We ran RPBE ΔSCF on r²SCAN+rVV10 geometries on an N atom (bonded to 2 C and Si, and to W of the surface) of intact adsorbed SiMe3(NMe2) on pristine W(110) (coverage 0.88 × 10¹⁴ cm⁻²) (remark: not checked against measurements) and found that its core-level N 1s binding-energy shift (relative to N bonded to 2 C and Si in gaseous SiMe3(NMe2), after adding the adsorbate-free surface's work function) is 0.61 eV.

We ran harmonic transition-state theory on optB88-vdW//rev-vdW-DF2 on Cl atom transfer from adsorbed SiCl₃N(CH₃)₂ to the Si-terminated NiSi₂(111) surface, leaving SiCl₂N(CH₃)₂* (remark: the same calculation in rev-vdW-DF2 missed its lab check on barriers) and found that its log10 of the forward rate constant in s⁻¹ (200 °C) is 2.4, its log10 of the forward rate constant in s⁻¹ (300 °C) is 3.9, its log10 of the forward rate constant in s⁻¹ (400 °C) is 5.0, its log10 of the backward rate constant in s⁻¹ (300 °C, per site at unit coverages) is -3.6 and its log10 of the reaction probability per collision from the gas (300 °C) is -7.4.

We ran transition-state theory on rev-vdW-DF2//r²SCAN+rVV10 on 1-octanethiol adsorbed on methylated a-SiO₂ (SiOCH model) with 2.8 Si-CH₃ and 1.4 OH per nm² (2.90 nm² supercell, gas pressure 10 Pa) (remark: not checked against measurements; one patch of a glass that a learned potential made; the slab may have a lower form) and found that its log10 of the equilibrium fractional coverage by the intact molecule, ignoring reactions (250 °C) is -7.5.

When an In atom (neighbours O at 2.05, 2.07, 2.21 and 2.46 Å; nearest metal Ga at 3.00 Å; 3.46 Å from the defect) with the most spin in its sphere at an O vacancy holding one H (charge 0; as H on metal; the missing O was bonded to 1 In and 2 Ga; nearest metals Ga at 1.9 Å, Ga at 1.9 Å, Zn at 3.0 Å, Ga at 3.1 Å and Ga at 3.2 Å) in amorphous In-Ga-Zn-O (In:Ga:Zn = 1:2:1) is calculated with LAK on r²SCAN geometries (remark: a learned potential made the glass; this form is never the stable one in HSE06), the net s spin on the atom (in its PAW sphere) is 0.175 electrons, the net p spin on the atom (in its PAW sphere) is 0.091 electrons and the net d spin on the atom (in its PAW sphere) is -0.005 electrons.

When an O atom (bonded to 3 In; to 4 In without the defect; 2.87 Å from the defect) at an O vacancy (charge +2; the missing O was bonded to 2 In and 2 Zn; nearest metals In at 2.2 Å, Zn at 2.3 Å, Zn at 2.4 Å, In at 2.5 Å and In at 3.4 Å) in amorphous In-Ga-Zn-O (In:Ga:Zn = 4:2:3) is calculated with r2SCAN meta-GGA (remark: not checked against measurements; a learned potential made the glass; without the cell's charged background, about 0.2 eV higher per unit of positive charge; with the core hole its sign may differ), the initial-state O 1s binding-energy shift (relative to its element's mean in the defect-free film) is 0.49 eV and the initial-state O 1s binding-energy shift (relative to the same atom without the defect) is -0.11 eV.

When a regular Hf-O bond near the interface of monoclinic HfO2(001) on amorphous SiO2 (0.3 Å into the monoclinic HfO2 from interface 1, total charge 0, reaction: Hf-O + H2 → Hf-H + H-O) is calculated with r²SCAN+rVV10 (remark: one path at one site in one model; not checked against measurements), the energy of the initial state relative to the neutral site alone and H2 in the gas is -0.10 eV, the energy of the transition state relative to the neutral site alone and H2 in the gas is 1.60 eV and the energy of the final state relative to the neutral site alone and H2 in the gas is 1.07 eV.

When Fᵢ–Hᵢ in m-hafnium(IV) oxide (total magnetization (μB): 1 for q = +1, 0 for q = 0) is calculated with DD-r²SCAN, the mass-weighted displacement ΔQ between the charge states (+1/0) is 3.69 amu^½ Å and the largest displacement of an atom between the charge states (+1/0) is 0.30 Å.

We ran optB88-vdW//rev-vdW-DF2 on POF₃ adsorbed on Ir(111) already carrying 2.9 PF₃ adsorbates per square nanometre (lateral cell area: 1.03 nm²) (remark: the same calculation in rev-vdW-DF2 missed its lab check on clean surfaces) and found that its adsorption energy (negative if bound) is -0.59 eV and its change in adsorption energy from the clean surface (positive if weaker) is -0.16 eV.

We ran optB88-vdW//rev-vdW-DF2 on ring fragment cyclo[CCCHCHCHCH] adsorbed on the Si-terminated Mo₃Si(110) facet (remark: the same calculation in rev-vdW-DF2 missed its lab check) and found that its formation energy (against CH4(g) and H2(g)) is 6.50 eV.

We ran r²SCAN on r²SCAN+rVV10 geometries on a freestanding (101)-oriented nonpolar Pbcn Hf₀.₅Zr₀.₅O₂ thin film with a thickness of 3 cation layers (4.9 x 5.7 x 5.2 Å reference cell for hkl, interleaved Hf and Zr planes, uncovered surfaces) (remark: not checked against measurements) and found that its energy of the crystal that it was cut from relative to the bulk monoclinic (P21/c) phase is 107.4 meV per cation.

When an isolated slab with 8 metal-atom layers built from bulk P42/nmc ZrO₂ in the (112) orientation (Miller indices referred to a 3.6 × 3.6 × 5.2 Å cell, 5 H₂O adsorbed per 37 Å² surface cell on each side) is calculated with r²SCAN+rVV10 (remark: the same calculation in HSE06 missed its lab check; it may have no barrier to the lower form; some molecules are loosely bound and turn easily; sensitive to the arrangement of H; only metastable; the k-mesh can miss a band edge), the ionisation energy (from the bulk band edge, mean of both faces) is 6.01 eV.

When Na_{Sb} in rhombohedral diantimony tritelluride (space group R-3m, no. 166) is calculated with DD-RSH-CAM + a hydrogenic model with r²SCAN's band mass (remark: an unsure finite-size correction; spin-orbit coupling matters here, and is left out; this method missed its lab check), the transition level above valence band (0/-1) is 0.00 eV, the transition level below conduction band (0/-1) is 0.28 eV, the transition level above valence band (-1/-2) is 0.00 eV and the transition level below conduction band (-1/-2) is 0.28 eV.

When an O atom (bonded to 3 In at 2.03 to 2.12 Å) in amorphous In-Ga-Zn-O (In:Ga:Zn = 2:3:1) (quenched, defect-free, sample ID 2) is calculated with r²SCAN with semicore states (remark: such values missed their lab check; a learned potential made the glass), the quadrupole coupling C_Q of ¹⁷O is 4.98 MHz.

We ran harmonic transition-state theory on rev-vdW-DF2 on the reaction NHNH* → 2 NH* on Ni(111) (remark: this method missed its lab check on barriers) and found that its log10 of the forward rate constant in s⁻¹ (200 °C) is 8.8, its log10 of the forward rate constant in s⁻¹ (300 °C) is 9.6, its log10 of the forward rate constant in s⁻¹ (400 °C) is 10.1, its log10 of the backward rate constant in s⁻¹ (300 °C, per site at unit coverages) is -6.4 and its log10 of the reaction probability per collision from the gas (300 °C) is 0.0.

When Mo(NH₂)F₂* decomposition to Mo(NH)F₂* + H* over Mo/N-terminated β-Mo₂N(001) is calculated with optB88-vdW//rev-vdW-DF2 (remark: this method puts whole depositions too far uphill), the reaction energy (each species adsorbed separately) is -0.06 eV.

When a free-standing 0.79 nm diameter [100] nanowire of Nb (space group Im-3m) (9 atoms per repeat) is calculated with PBEsol on rescaled r²SCAN geometries (remark: not checked against measurements), the excess energy over the bulk crystal (0 K) is 1.448 eV/atom and the excess energy per nominal surface area (0 K) is 2.57 J/m².

We ran PBEsol ΔSCF on r²SCAN+rVV10 geometries on a surface O atom (bonded to H and 2 Ru; 0.5 Å above the adsorbate-free surface's top heavy atom) beside the adsorbed product of the step H2S → SH* + H* (H2S dissociates at a bond to H) on Ru(0001) with one hcp-bound O atom per four top-layer Ru atoms (2×2 periodicity) (coverage 0.99 × 10¹⁴ cm⁻²) (remark: the product may have lower forms) and found that its core-level O 1s binding energy (from the Fermi level, calibrated to one measured line) is 530.81 eV.

When gaseous AlMe(OMe)2 is calculated with PBE0-D3(BJ), the Al-C distance (centre to ligand) is 1.937 Å, the Al-O distance (centre to ligand) is 1.690 Å, the intrinsic atomic orbital charge on the central Al is 1.38 e and the Bader charge on the central Al is 2.43 e.

When MoOCl₄ on Cl/Mo(110) at an Cl precoverage of 8.0 atoms/nm² (lateral cell area: 1.12 nm²) is calculated with optB88-vdW//rev-vdW-DF2 (remark: the same calculation in rev-vdW-DF2 missed its lab check on clean surfaces; the layer rearranges into a higher form than its reference, and a lower one may exist; an adsorbed state may be short-lived), the adsorption energy (negative if bound) is -1.43 eV.

When the reaction Zr* + F* + HI(g) → ZrI* + HF(g) at a top Zr atom (originally bonded to 6 F) on β-ZrF4(-111) (1.80 nm² cell) is calculated with ωB97M-V//r²SCAN+rVV10 (remark: not checked against measurements), the reaction energy of the ligand's uptake is 0.47 eV.

When interstitial H in amorphous Ga-Zn-O with an Ga/Zn atomic ratio of 1/5 (150-atom supercell, sample 3, E_F at the CBM, referenced to ½H₂) is calculated with HSE06 hybrid DFT (remark: a learned potential made the glass; the activation energy is too high, to judge by measurements), the lowest formation energy plus long-range migration barrier (charge +1) is 0.38 eV.

We ran scalar-relativistic ωB97M-V on a neutral Li atom interacting with a neutral Br atom in vacuum (lowest state found, referenced to the free atoms) (remark: not checked against measurements) and found that its interaction energy (1.4 Å apart) is 2.554 eV, its interaction energy (1.5 Å apart) is 0.078 eV, its interaction energy (1.6 Å apart) is -1.623 eV and its interaction energy (1.8 Å apart) is -3.505 eV.

When tetragonal Hf₀.₅Zr₀.₅O₂ in P42/nmc with Gd at 12.5% and Ti at 6.25% of the cation sites and O vacancies at 3.12% of the O sites for charge neutrality (fully relaxed Hf₁₃Zr₁₃Gd₄Ti₂O₆₂ supercell, one special quasi-random structure) is calculated with HSE06 on r²SCAN+rVV10 geometries (remark: the same calculation in r2SCAN+rVV10 missed its lab check; the polar phase is strongly distorted; the tetragonal cell is distorted, and is tetragonal only on average), the energy relative to the polar Pca21 phase is -24.3 meV per formula unit.

When Pd₅InAs (space group P4/mmm, no. 123) (r2SCAN-relaxed structure) is calculated with HSE06 + Boltzmann transport with a constant mean free path (remark: the same calculation in r2SCAN missed its lab check; a component's sign depends on the scattering that is assumed), the ordinary weak-field Hall coefficient at 295 K (negative if electron-like) (field along a) is -2.87 ×10⁻¹⁰ m³/C, the ordinary weak-field Hall coefficient at 295 K (negative if electron-like) (field along c) is 4.35 ×10⁻¹⁰ m³/C and the ordinary weak-field Hall coefficient at 295 K (negative if electron-like) (averaged over directions) is -0.460 ×10⁻¹⁰ m³/C.